Calculations on interstitial Co in monoclinic HfO2 [P21/c] (net spin 1 μB at charge +2 and 2 μB at charge +1) with DD-r2SCAN (remark: a lower electronic state was found; the host also self-traps holes; such values missed their lab check) yield a vertical emission energy if radiative (hole capture at charge +1) of 2.14 eV and a vertical photoionization energy (hole release from charge +2) of 4.80 eV.